First-principles data

Y2La2GePTe2 (space group Cmm2, No. 35), superlattice period 2 + 2 / r2SCAN / calculated band gap 0.0 eV
PtPdSr6Ba4 (space group Pmmm, No. 47), superlattice period 1 + 1 / PBEsol / calculated band gap 0.0 eV